Calculated properties

Ag7AsS6 in P213
functional: r2SCAN meta-GGA
hull distance: 0.0 meV atom⁻¹
E_coh: 3.06 eV per atom
mass per unit volume: 5.85 g cm⁻³
experiment: density = 5.96 g/cm³ (billingsleyite)